{"formula": "atomic H adsorbed on Mo(111)", "xc": "rev-vdW-DF2", "smallest bond length between H of the adsorbate and Mo of the surface [Å]": 1.88}
{"formula": "AbC AbC stacking configuration of the parallel PtSe2-on-ZrS2 bilayer", "case": "stacking order: bottom → top, anions: uppercase, in-plane lattices: strained to match", "xc": "optB86b-vdW", "remark": "not checked against measurements; sensitive to the choice of valence shells", "distance from the top atomic plane of the lower layer to the bottom atomic plane of the upper layer [Å]": 2.886}
{"formula": "hydroxylated monoclinic HfO2(-111), with 2.3 terminal OH and 2.3 bridging OH per nm²", "case": "Cl atom (in Cl4Ta; bonded to Ta; one of 2 alike) of the adsorbed product of the step O-H* + TaCl5 → O-TaCl4* + HCl, coverage 0.76 per nm²", "xc": "r²SCAN ΔSCF on r²SCAN+rVV10 geometries", "remark": "its lab check passed, but had no case like this; the product may have lower forms", "EB(Cl 2p3/2) (adsorbate-free surface E_vac = 0, calibrated to one experimental line) [eV]": 203.63}
{"formula": "the gas-phase ligand exchange SiHCl3 + SiH3N(CH3)2 → SiHCl2N(CH3)2 + SiH3Cl", "xc": "transition-state theory with Eckart tunneling on r²SCAN-D4//ωB97X-D3(BJ)", "remark": "not checked against measurements; part of the path wasn't followed, so the barrier may be higher", "log₁₀ of the rate coefficient in cm³ molecule⁻¹ s⁻¹ at 100 °C in the high-pressure limit": -23.6, "log₁₀ of the rate coefficient in cm³ molecule⁻¹ s⁻¹ at 200 °C in the high-pressure limit": -22.0, "log₁₀ of the rate coefficient in cm³ molecule⁻¹ s⁻¹ at 300 °C in the high-pressure limit": -20.9, "log₁₀ of the rate coefficient in cm³ molecule⁻¹ s⁻¹ at 400 °C in the high-pressure limit": -20.1}
{"formula": "hexagonal molybdenum disilicide", "case": "interstitial Na atom, μi = μi(pure element) for every species", "xc": "r²SCAN with HSE06 band edges", "remark": "an unsure finite-size correction; a lower state may be missing; not checked against measurements", "formation energy with the Fermi level at midgap [eV]": 8.28, "q minimizing the formation energy E_f(q) at EF = Eg/2 above the VBM [e]": 0.00}
{"formula": "amorphous Al2O3 with 7.2 F/nm²", "case": "reaction Al* + PMe3(g) → Al(PMe3)* at a top Al atom (originally bonded to 2 O and 2 F), 1.11 nm² surface cell", "xc": "ωB97M-V//r²SCAN+rVV10", "remark": "not checked against measurements; one patch of a glass that a learned potential made; the surface is metastable, as it has a lower form", "energy change on ligand uptake [eV]": -1.59}
{"formula": "amorphous In-Ga-Zn oxide (In:Ga:Zn = 1:1:2)", "case": "Zn atom (bonded to 4 O; 2.47 Å from the defect) at an O vacancy holding two H (charge +2; as one H on metal and a hydroxyl; the missing O was bonded to 2 In and 2 Zn; nearest metals Zn at 1.8 Å, In at 2.1 Å, In at 2.4 Å, Zn at 3.0 Å and Ga at 3.4 Å)", "xc": "HSE06 on r²SCAN geometries", "remark": "such values missed their lab check; a learned potential made the glass", "QCC C_Q for Zn-67 [MHz]": -17.1}
{"formula": "gas-phase dissociative ionization e⁻ + SnH(NMe2)2 → Sn(NMe2)2 + H⁺ + 2 e⁻", "xc": "B2GP-PLYP-D3(BJ)//ωB97X-D3(BJ)", "remark": "not checked against measurements", "thermodynamic energy threshold E_thr at 0 K [eV]": 14.60}
{"formula": "amorphous 10:1:1 indium-gallium-zinc oxide", "case": "In atom (bonded to 6 O; 3.30 Å from the defect) at interstitial H (charge +1; as a hydroxyl; nearest metals Ga at 2.4 Å, In at 2.6 Å, In at 2.9 Å, In at 3.1 Å and In at 3.3 Å)", "xc": "HSE06 on r²SCAN geometries", "remark": "such values missed their lab check, which had only other elements; a learned potential made the glass; includes a lasting rearrangement of the glass", "C_Q (e²qQ/h) of ¹¹⁵In [MHz]": 343}
{"formula": "bare W(110) surface", "case": "trimethylaluminium adsorbed on a full inhibitor layer of acetic acid (bound by AcOH → C2H3O2* + ½ H2; 7.4 per nm²), A = 1.48 nm², P = 10 Pa", "xc": "transition-state theory on rev-vdW-DF2//r²SCAN+rVV10", "remark": "not checked against measurements; with estimated vibrations", "log10 of the fractional coverage of physisorbed or chemisorbed intact molecules in equilibrium with the gas at 250 °C, not counting reactions": -4.5}
{"formula": "a free-standing (-201) film of 6 cation layers cut from β (C2/m) Ga2O3", "case": "indexed on a 12.2 × 3.0 × 5.8 Å cell, 2×1 cell, with 4 HF taken up on each face per 45 Å² cell", "xc": "r²SCAN+rVV10", "remark": "the same calculation in HSE06 missed its lab check; sensitive to the arrangement of H; the k-mesh can miss a band edge", "ionisation potential from the bulk valence band maximum averaged over the two faces [eV]": 6.83}
{"formula": "F⁻ production by DEA to gas-phase MoF(OH) with Mo(OH) as the neutral fragment", "xc": "ωB97M-V//ωB97X-D3(BJ)", "remark": "not checked against measurements", "thermodynamic energy threshold E_thr at 0 K [eV]": 2.07}
{"formula": "clean (100) surface of silicon with p(2×2) ordering of buckled dimers", "case": "Nb atom (in Cl2Nb; bonded to 2 Cl, and to 3 Si of the surface) of reacted NbCl5 (split into Cl2Nb (on Si) and 3 × Cl (on Si)), adsorbed at a surface density of 0.85 × 10¹⁴ per cm²", "xc": "r²SCAN+rVV10", "remark": "other products may be lower", "r(Nb-Cl) [Å]": 2.26, "shortest Nb–Si bond length to the surface [Å]": 2.54, "longest Nb–Si(surf) bond length [Å]": 2.61, "vertical position with respect to the top non-H surface atom prior to adsorption [Å]": 1.0}
{"formula": "gaseous SnCl3(O2CH)⁻", "case": "doublet, anion of: trichloro(formato)tin", "xc": "ωB97X-D3(BJ)", "shortest centre–ligand Sn–Cl bond distance [Å]": 2.392, "longest Sn–Cl distance from the central atom to a ligand [Å]": 2.478, "shortest centre–ligand Sn–O bond distance [Å]": 2.092, "longest Sn–O distance from the central atom to a ligand [Å]": 2.762, "minimum bond angle θ(Cl–Sn–Cl) [°]": 99, "∠(Cl–Sn–Cl)_max [°]": 160}
{"formula": "Sc-doped wurtzite AlN with Sc on 41.7% of cation sites", "case": "(0001) film, biaxial strain ε = -1%, one quasi-random cation arrangement in an Al28Sc20N48 cell", "xc": "r²SCAN", "remark": "not checked against measurements", "vL along c at constant D [km/s]": 8.54}
{"formula": "H-terminated Si(001)-(2×1) under −3.0% biaxial strain", "case": "reaction Sn (second layer) + Si (top layer) → Sn (top layer) + Si (second layer) (direct exchange between the top two layers; the two bonded atoms swap places directly, with no adatom or vacancy to help), 2.22 nm² surface cell", "xc": "RPBE//r²SCAN+rVV10", "remark": "not checked against measurements", "forward reaction barrier, Ea,fwd [eV]": 2.15, "ΔE‡_rev [eV]": 2.28}
{"formula": "gaseous SeS2", "case": "name: selenium disulfide", "xc": "B2GP-PLYP-D3(BJ)//ωB97X-D3(BJ)", "remark": "not checked against measurements", "adiabatic ionisation potential (AIP) for forming the rearranged cation [eV]": 8.42, "vertical electron affinity [eV]": 2.66, "anion vertical detachment energy [eV]": 2.83}
{"formula": "stack of orthorhombic HfO2(100) on amorphous Al2O3", "case": "the stack's interface 1", "xc": "TASK", "remark": "one small model of the interface; the same calculation in HSE06 missed its lab check", "valence band offset (VBM of orthorhombic HfO2 less that of amorphous Al2O3) [eV]": -0.44, "conduction band offset (CBM of amorphous Al2O3 less that of orthorhombic HfO2) [eV]": 0.75}
{"formula": "O⁻ production by DEA to gas-phase SeO2 with SeO as the neutral fragment", "xc": "CCSD(T)//ωB97X-D3(BJ)", "remark": "not checked against measurements", "thermodynamic energy threshold E_thr at 0 K [eV]": 2.83}
{"formula": "CH3CH(CH3)NC(CH3)NC(CH)CH3(ads) → CH3CH(CH3)NCCH3(ads) + CH3C(CH)N(ads) on mixed-terminated (Al/Ni) NiAl(110)", "xc": "harmonic transition-state theory on optB88-vdW//rev-vdW-DF2", "remark": "the same calculation in rev-vdW-DF2 missed its lab check on barriers", "log₁₀ of the forward rate constant kf (s⁻¹) at 200 °C": 2.8, "log₁₀ of the forward rate constant kf (s⁻¹) at 300 °C": 4.6, "log₁₀ of the forward rate constant kf (s⁻¹) at 400 °C": 5.9, "lg(k_rev/s⁻¹) at 300 °C, site-normalised, unit coverages": 5.3}
{"formula": "the aqueous conversion of [Mg(C2H4O7P2)(H2O)4]²⁻ (octahedral, singlet, ligand bound by 2 phosphoryl O, protonated at alcohol O) to [Mg(C2H4O7P2)(H2O)3]²⁻ (square pyramidal, singlet, ligand bound by 2 phosphoryl O, protonated at alcohol O)", "case": "balanced by liquid water; ligand, in any protonation state: 1-hydroxyethane-1,1-diphosphonate", "xc": "LC-ωPBE-D3(BJ)/SMD//B3LYP-D4 with no outer waters", "remark": "not checked against measurements", "standard Gibbs free energy change at 25 °C [kJ mol⁻¹]": 7.1}
{"formula": "α-quartz silicon dioxide", "case": "substitutional B impurity at the Si site adjacent to a substitutional F impurity at the O site, charge -1, spin 1/2, about C1 symmetry, nucleus: F with 1 B at 1.48 Å, part of the defect, 2.1 Å from the atom with the most spin", "xc": "PBEsol on HSE06 geometries", "remark": "this charge is never the stable one", "net spin within the atom's Voronoi cell [electrons]": 0.109}
{"formula": "clean (100) surface of germanium with p(2×2) ordering of buckled dimers", "case": "B atom (in B2H6; bonded to 3 H, and to Ge of the surface) of reacted B2H6 (rearranged), adsorbed at a surface density of 0.78 × 10¹⁴ per cm²", "xc": "r²SCAN ΔSCF on r²SCAN+rVV10 geometries", "remark": "its lab check passed, but had no case like this; other products may be lower", "EB(B 1s) (adsorbate-free surface E_vac = 0, calibrated to one experimental line) [eV]": 193.12}
{"formula": "Ga-doped monoclinic Hf0.5Zr0.5O2 (P21/c) with Ga on 6.25% of cation sites and charge-compensating vacancies on 1.56% of O sites", "case": "coherent with the (001) plane of the polar phase at +2% biaxial strain, in its own most stable orientation, one SQS supercell (Hf15Zr15Ga2O63)", "xc": "GGA-PBEsol", "remark": "not checked against measurements", "smallest of the three pseudocubic lattice parameters [Å]": 5.121, "intermediate edge length of the pseudocubic cell [Å]": 5.123, "largest of the three pseudocubic cell lengths [Å]": 5.340}